Simulation summary

Crystal; Symmetry; System; Functional; Result
monoclinic In8P3As4Sb; Pm; -; r²SCAN; mean distance between the indium site and the 4 closest atoms 2.638 Å
NiCr2SnO6; R3; -; rigid-ion Morse (force field); volume per atom 10 Å³ per atom
CdThF6; Fm-3m; on the lattice of CaThF6; HSE; calculated band gap 7.5 eV
monoclinic NbMoSi4; C2/m; -; r²SCAN; ΔHf -0.4 eV/atom